Computed values

PBEsol on rescaled r2SCAN geometries run on copper (Cu) (Fm-3m, no. 225), Ta-P pair (Ta on Cu's site and P on Cu's site), cell with 108 lattice sites, actual separation 3.59 Å, nominal site separation 3.57 Å, 4 mutual host neighbours (remark: the same calculation in r2SCAN missed its lab check on indium's pairs in Cu and Ag) finished: binding energy (positive if they attract) = -0.136 eV
harmonic transition-state theory on RPBE//rev-vdW-DF2 run on reaction Al(CH3)* → Al* + CH3* on Al-terminated Al3Ti(110) precovered with 10.7 C per nm², supercell area of 1.4 nm² (remark: the surface itself rearranges; the layer rearranges into a lower form than its reference; the layer has a lower arrangement that the search missed; the saddle has no imaginary mode on a rigid slab; may include a further rebuilding of the surface) finished: log10 of the backward rate constant in s⁻¹ (300 °C, per site at unit coverages) = 6.4